Compound & Symmetry & Functional & Formation energy [eV/atom] \\
\hline
Pt$_{2}$B & P6$_{3}$/mmc & PET-OMATPES (a learned potential that was trained on r²SCAN), at its own relaxed structure and not DFT's & -0.20 \\